Calculations on NiSbSe (space group Pmn2₁) with r²SCAN yield a bulk modulus of 92 GPa.
Calculations on C₁₂H₂₂Co₅O₁₄ (space group P1̄) with r2SCAN+rVV10 yield a bulk modulus of 29 GPa.
With r²SCAN, we obtain for Sc₅Sn₃ (space group P6₃/mcm) a bulk modulus of 78 GPa.
With r2SCAN+rVV10, we obtain for Ba(OH)2·H2O (space group Pmc21) a bulk modulus of 43 GPa.